Simulation summary

Calculations on an O atom (bonded to 3 Ga; 2.83 Å from the defect) at interstitial H (charge -1; as H on metal; nearest metals Ga at 1.6 Å, Ga at 2.1 Å, In at 3.1 Å, Ga at 3.3 Å and Ga at 3.4 Å) in amorphous 1:4:1 indium-gallium-zinc oxide with HSE06 on r2SCAN geometries (remark: such values missed their lab check; a learned potential made the glass; usually not the lowest form at this charge; includes a lasting rearrangement of the glass) yield a quadrupole coupling C_Q of ¹⁷O of 4.99 MHz.
With HSE06 on r2SCAN geometries, we obtain for an O atom (bonded to 1 Ga and 3 Zn; 3.57 Å from the defect) at interstitial H (charge -1; as a hydroxyl; nearest metals Ga at 2.3 Å, Zn at 2.4 Å, Ga at 2.6 Å, Ga at 2.7 Å and Zn at 2.8 Å) in amorphous Ga-Zn oxide (Ga:Zn = 1:2) (remark: such values missed their lab check; a learned potential made the glass; it may ionize in a larger cell; metals trap two of the electrons, and in HSE06 such forms are almost never as stable as charge +1) a quadrupole coupling C_Q of ¹⁷O of -2.53 MHz.
Calculations on an O atom (bonded to 1 In and 3 Zn; 3.86 Å from the defect) at an O vacancy holding one H (charge +1; as H on metal; the missing O was bonded to 2 In and 2 Zn; nearest metals Zn at 2.0 Å, In at 2.2 Å, Zn at 2.3 Å, In at 2.4 Å and In at 2.8 Å) in amorphous indium-zinc oxide (1:5 In:Zn) with HSE06 on r2SCAN geometries (remark: such values missed their lab check; a learned potential made the glass; the sign means little, as η is near 1) yield a quadrupole coupling C_Q of ¹⁷O of 3.13 MHz.
With HSE06 on r2SCAN geometries, we obtain for an O atom (bonded to 3 In and 1 Zn; 2.76 Å from the defect) at an O vacancy holding one H (charge +1; as H on metal; the missing O was bonded to 3 In and 1 Zn; nearest metals Zn at 2.0 Å, In at 2.1 Å, In at 2.2 Å, In at 2.8 Å and In at 3.5 Å) in amorphous indium-zinc oxide (2:1 In:Zn) (remark: such values missed their lab check; a learned potential made the glass) a quadrupole coupling C_Q of ¹⁷O of 2.64 MHz.
With HSE06 on r2SCAN geometries, we obtain for an O atom (bonded to 2 In and 2 Zn; 2.61 Å from the defect) at an O vacancy holding one H (charge -1; as H on metal; the missing O was bonded to 3 In and 1 Zn; nearest metals In at 2.2 Å, In at 2.2 Å, Zn at 2.3 Å, In at 2.3 Å and In at 3.1 Å) in amorphous indium-zinc oxide (1:2 In:Zn) (remark: such values missed their lab check; a learned potential made the glass; it may ionize in a larger cell; metals trap two of the electrons, and in HSE06 such forms are almost never as stable as charge +1) a quadrupole coupling C_Q of ¹⁷O of 2.19 MHz.
Calculations on an O atom (bonded to 3 Ga at 1.83 to 1.90 Å) in amorphous Ga-Zn oxide (Ga:Zn = 5:1) (defect-free, quenched sample 8) with LAK on r2SCAN geometries (remark: such values missed their lab check; a learned potential made the glass) yield a quadrupole coupling C_Q of ¹⁷O of 4.04 MHz.
Calculations on an O atom (bonded to 2 In and 2 Ga; 3.39 Å from the defect) at an O vacancy holding one H (charge +1; as H on metal; the missing O was bonded to 2 In, 1 Ga and 1 Zn; nearest metals Ga at 1.9 Å, Zn at 2.1 Å, In at 2.3 Å, In at 2.7 Å and In at 3.2 Å) in amorphous 3:2:1 indium-gallium-zinc oxide with LAK on r2SCAN geometries (remark: such values missed their lab check; a learned potential made the glass) yield a quadrupole coupling C_Q of ¹⁷O of 2.63 MHz.
With LAK on r2SCAN geometries, we obtain for an O atom (bonded to 1 Ga and 2 Zn; to 1 Ga and 3 Zn without the defect; 2.89 Å from the defect) at interstitial H (charge +1; as a hydroxyl; nearest metals Ga at 2.3 Å, Zn at 2.3 Å, Zn at 2.7 Å, Ga at 2.8 Å and In at 3.0 Å) in InGaZnO₄ (amorphous, low density, 5.53 g/cm³) (remark: such values missed their lab check; a learned potential made the glass) a quadrupole coupling C_Q of ¹⁷O of 4.08 MHz.